Simulation summary

## Ca3Pd2P3 [Cmcm]
DFT (r2SCAN) results
electronic DOS at the Fermi energy: 0.30 per eV per atom

## ThCr2B6 [Immm]
DFT (r2SCAN) results
electronic DOS at the Fermi energy: 0.29 per eV per atom

## La2GaAl7 [P-4m2]
DFT (r2SCAN) results
electronic DOS at the Fermi energy: 0.46 per eV per atom

## LaPd2Sb2 [I4/mmm]
DFT (r2SCAN) results
electronic DOS at the Fermi energy: 0.31 per eV per atom

## Y4GaSe3 [Pm-3m]
DFT (r2SCAN) results
electronic DOS at the Fermi energy: 0.27 per eV per atom

## Co4Pt [I4/m]
DFT (r2SCAN) results
electronic DOS at the Fermi energy: 0.92 per eV per atom

## Heusler Co2MnSn
DFT (r2SCAN) results
electronic DOS at the Fermi energy: 0.38 per eV per atom

## Ag3Au2Ga3 [Cmcm]
DFT (r2SCAN) results
electronic DOS at the Fermi energy: 0.26 per eV per atom

## Pd5AuP [P4/mmm]
DFT (r2SCAN) results
electronic DOS at the Fermi energy: 0.41 per eV per atom

## Hf3Mo2Pd [Cmmm]
DFT (r2SCAN) results
electronic DOS at the Fermi energy: 1.01 per eV per atom

## W2CrFe3 [R-3m]
DFT (r2SCAN) results
electronic DOS at the Fermi energy: 1.30 per eV per atom

## YCo2GaC [Cmcm]
DFT (r2SCAN) results
electronic DOS at the Fermi energy: 0.53 per eV per atom

## Sr2Pt4GaSb3 [P-4m2]
DFT (r2SCAN) results
electronic DOS at the Fermi energy: 0.49 per eV per atom

## CdMo6Se8 [R-3]
DFT (r2SCAN) results
electronic DOS at the Fermi energy: 0.65 per eV per atom

## Hf5Ti [P-62m]
DFT (r2SCAN) results
electronic DOS at the Fermi energy: 0.69 per eV per atom

## Sc2Po3 [C2/m]
r²SCAN+rVV10 results
electronic DOS at the Fermi energy: 0.021 per eV per atom